Calculated properties

At the r2SCAN+U level, triclinic Co$_{5}$O$_{4}$(AsO$_{4}$)$_{2}$ (P$\bar{1}$) shows a net spin moment of 0.00 Bohr magnetons per atom.
At the r2SCAN level, tetragonal LiBaTaO$_{4}$ (P4/nmm) shows a net spin moment of 0.00 Bohr magnetons per atom.
According to r2SCAN, Fe5O8 (C2) has a density ρ of 4.88 g/cm3, an energy above the convex hull of competing phases of 136 meV atom⁻¹ and an atomization energy per atom of 5.03 eV per atom.
According to r2SCAN, tetragonal YPdCdGe$_{2}$ (I$\bar{4}$m2) has a density ρ of 7.74 g/cm3, an atomization energy per atom of 3.99 eV per atom and a N(E$_{F}$) of 0.21 per eV per atom.